{"compound": "SeZn", "method": "r2SCAN+rVV10", "bulk modulus K [GPa]": 68, "measured": "bulk modulus 64.57 GPa"}